First-principles data

Q: What does r2SCAN molecular dynamics give for one impact of a neutral 25 eV Ar atom on hydroxylated monoclinic HfO2(-111), with 2.3 terminal OH, 2.3 bridging OH and 2.3 H2O per nm² (normal incidence, b(H) = 1.16 Å and b(O) = 1.18 Å, with H 0.2 Å above and O 0.3 Å below the top, T$_s$ = 0 K) (remark: the total energy wasn't well conserved; one trajectory, not a mean)?
A: The maximum E$_{recoil}$ over all O atoms of the slab is 6.09 eV, the maximum E$_{recoil}$ over all Hf atoms of the slab is 1.92 eV and the maximum E$_{recoil}$ over all H atoms of the slab is 0.72 eV.